Formula, Symmetry, Functional, Average DOS within approximately ±0.2 eV of the Fermi level [states/eV per atom]
ordered ReSe0.5Te1.5, P3m1, LDA (VWN), 1.046